First-principles data

Within r2SCAN+rVV10, an inhibitor layer of acetic acid (bound by AcOH + OH* → C2H3O2* + H2O) on amorphous Ta2O5 with 4.7 OH per nm² (1.27 nm² cell, 0.8 molecules per nm²) (remark: one patch of a glass that a learned potential made; the slab has a lower form) is found to have a highest occupied level of the slab (relative to vacuum) of -6.92 eV and a lowest unoccupied level of the slab (relative to vacuum) of -3.40 eV.
a pair of neutral Rh and Pt atoms in vacuum (lowest state found, E(AB) − E(A) − E(B)) was studied in scalar-relativistic r2SCAN (remark: not checked against measurements; lacks spin-orbit coupling, which matters here), where its interaction energy (1.8 Å apart) equals 1.423 eV, its interaction energy (2 Å apart) equals -2.235 eV and its interaction energy (2.2 Å apart) equals -3.185 eV.
SiH₂* → SiH* + H* on Ni/Si-terminated NiSi(111) was studied in r2SCAN+rVV10//rev-vdW-DF2 (remark: not checked against measurements), where its reaction energy (each species adsorbed separately) equals -1.16 eV.
gaseous Sc(NH2)3⁻ (doublet, anion of: triamidoscandium) was studied in ωB97X-D3(BJ) (remark: the ion is at best metastable), where its Hirshfeld charge on the Sc atom equals 0.05 e, its Hirshfeld charge on each amido ligand equals -0.35 e, its Hirshfeld spin population on the Sc atom equals 0.90 and its Hirshfeld spin population on each amido ligand equals 0.03.
Mg replacing Zn (Mg_Zn) in indium gallium zinc oxide (space group R3m) was studied in r2SCAN with HSE06 band edges, where its only stable charge equals 0.00 e.
Within transition-state theory with Eckart tunneling on PW6B95-D3(BJ)//ωB97X-D3(BJ), the gas-phase reaction MoF6 + Si(NH2)4 → Mo(NH2)F5 + SiF(NH2)3 (second reactant: a molecular model of an amino group; surface modeled: silicon nitride) (remark: not checked against measurements) is found to have a log10 of the rate constant in cm³ molecule⁻¹ s⁻¹ (100 °C, high-pressure limit) of -17.3, a log10 of the rate constant in cm³ molecule⁻¹ s⁻¹ (200 °C, high-pressure limit) of -16.9, a log10 of the rate constant in cm³ molecule⁻¹ s⁻¹ (300 °C, high-pressure limit) of -16.6 and a log10 of the rate constant in cm³ molecule⁻¹ s⁻¹ (400 °C, high-pressure limit) of -16.5.
gaseous SnMe(OH)2⁺ (singlet, cation of: dihydroxo(methyl)tin) was studied in ωB97X-D3(BJ), where its Sn-C distance equals 2.094 Å, its Sn-O distance (center to ligand) equals 1.899 Å, its smallest C-Sn-O angle equals 121 degrees, its largest C-Sn-O angle equals 132 degrees and its O-Sn-O angle equals 107 degrees.
Within r2SCAN ΔSCF on r2SCAN+rVV10 geometries, a Sn atom (bonded to 4 F, and to 2 O of the surface) of intact adsorbed SnF4 on α-Al₂O₃ (0001) (hydroxylated, bridging OH: 15.3 nm⁻²) (coverage = 0.73/nm2) (remark: not checked against measurements; at best metastable, as a reacted form is lower; a bond of the surface opens) is found to have a core-level Sn 3d5/2 binding-energy shift (relative to Sn bonded to 4 F in gaseous SnF4) of -4.91 eV, an initial-state part of the Sn 3d5/2 shift (relative to Sn bonded to 4 F in gaseous SnF4) of -3.41 eV and a final-state (screening) part of the Sn 3d5/2 shift (relative to Sn bonded to 4 F in gaseous SnF4) of -1.50 eV.
The N-O pair (N_C–O_C) in 4H-silicon carbide (4H polytype, charge 0, spin 1/2, on the hexagonal site of C and the quasi-cubic site of C, about Cs symmetry, nucleus: Si with 2 C at 1.87 Å and 1 Si at 2.47 Å, with the most spin) was studied in DFT-HSE06 (remark: this charge is never the stable one; the isotropic part lacks core polarization), where its isotropic ²⁹Si hyperfine coupling a equals -680 MHz and its axial ²⁹Si hyperfine coupling b (A∥ = a + 2b) equals -59.3 MHz.
Within r2SCAN+rVV10, Hf(OiPr)4 adsorbed on hydroxylated anatase TiO2(001), with 4.7 terminal OH per nm² (coverage 0.39 per nm², intact) (remark: not checked against measurements; distant slab atoms move, so it may depend on the cell's size; the real surface's reconstruction is left out; counts from the monomer, though the vapour can be largely dimers) is found to have an adsorption energy (negative if bound) of -2.94 eV.
layered h-ZnO (constrained flat) with 50% Mg on the cation sublattice and the dopants successively filling adjacent c-planes (Zn₂₄Mg₂₄O₄₈ cell at its equilibrium lattice parameters) was studied in r2SCAN+rVV10 (remark: not checked against measurements), where its lattice constant a equals 3.455 Å and its lattice constant c equals 4.275 Å.
The removal of one surface atom as AlF3(g) on initially bare Al(111), after adsorbing 3.6 F per nm² (0.83 nm² cell) was studied in RPBE//r2SCAN+rVV10 (remark: not checked against measurements; a rebuilt layer, which a real surface needn't reach; an upper bound), where its removal energy (at the easiest site found, with any ligands taken from the surface) equals 0.74 eV.
Within DFT-PBEsol, polar orthorhombic (Pca21) Hf0.5Zr0.5O2 with Lu on 6.25% of the cation sites and Ta on 6.25% of the cation sites (stress-free, one quasi-random Hf14Zr14Lu2Ta2O64 cell, lowest unconstrained path found for polarization reversal in 32 formula units) (remark: not checked against measurements; its saddle is one of uniform reversal) is found to have a switching barrier of 51.1 meV per formula unit.
a free-standing (001) film of 6 cation layers cut from monoclinic (P21/c) ZrO2 (with 1 HF taken up on each face per 27 Å² cell) was studied in r2SCAN+rVV10 (remark: not checked against measurements; sensitive to the arrangement of H; the k-mesh can miss a band edge), where its electron affinity (from the bulk band edge, mean of both faces) equals 3.66 eV.
Within a collision-limit estimate on ωB97M(2)//PBE0-D3(BJ), the gas-phase reaction RuF6 → RuF5 + F (remark: not checked against measurements) is found to have a log10 of an upper bound on the high-pressure rate constant in s⁻¹ (200 °C) of -3.3, a log10 of an upper bound on the high-pressure rate constant in s⁻¹ (300 °C) of 0.3 and a log10 of an upper bound on the high-pressure rate constant in s⁻¹ (400 °C) of 2.8.
gaseous SiH2FCl (name: chlorofluorosilane) was studied in CCSD(T)//ωB97X-D3(BJ) (remark: the ion is at best metastable), where its adiabatic electron affinity equals -0.27 eV.